Calculated properties

trigonal HgSTeZn in No. 156, neutral Te vacancy (V(Te)) (site 3 of 3), 36-atom cell, from the pure elements / DFT-PBEsol (remark: doubtful) / ΔEf 0.72 eV
tetragonal Pd5SSc in No. 123, neutral S vacancy (V(S)), 28-atom cell, from the pure elements / DFT-HSE06 (remark: doubtful: it includes the strain energy of another functional's geometry) / ΔEf 1.36 eV
monoclinic Hg3Se5Zn2 in No. 8, neutral Hg vacancy (V(Hg)) (site 2 of 3), 30-atom cell, from the pure elements / TM (remark: doubtful: it includes the strain energy of another functional's geometry) / ΔEf 1.74 eV
Cd3AsCl2Br in Pm, neutral Cl interstitial, 28-atom cell, from the pure elements / DFT (LDA) (remark: doubtful: it includes the strain energy of another functional's geometry) / ΔEf -1.22 eV
CdHg2Zn2Te5 in Cm, neutral Hg vacancy (site 1 of 2), 30-atom cell, from the pure elements / PET-OMAD-S+D3(BJ) (machine-learned potential) / ΔEf 1.33 eV
monoclinic AcCFN2 in No. 11, neutral C self-interstitial (C(i)), 40-atom cell, from the pure elements / DFT-PBEsol / ΔEf 4.24 eV
monoclinic AlGa2Li3O6 in No. 12, neutral Ga on the Li site (Ga(Li)) (site 2 of 2), 36-atom cell, from the pure elements / DFT (LDA) (remark: doubtful: it includes the strain energy of another functional's geometry) / ΔEf 5.35 eV
monoclinic Bi2NiO8Pt in No. 10, neutral O vacancy (V(O)) (next to 2 Bi and 1 Pt), 24-atom cell, from the pure elements / DFT-PBEsol (remark: doubtful) / ΔEf 1.70 eV